According to PET-OMAD-S (machine-learned potential), KLaHf$_{2}$Se$_{6}$ (potassium lanthanum hafnium selenide) in P4/mmm has a mean atomic volume of 27.4 Å3/atom. At the r2SCAN meta-GGA level, K$_{4}$SbVO$_{6}$ in P3 shows a mean atomic volume of 16.9 Å3/atom. According to rev-vdW-DF2, WMo$_{3}$Se$_{8}$ (tungsten molybdenum selenide) in Pmm2 has a mean atomic volume of 20.6 Å3/atom. At the DFT (PBE) level, InB$_{3}$Sb$_{4}$ in R3m shows a mean atomic volume of 22.3 Å3/atom.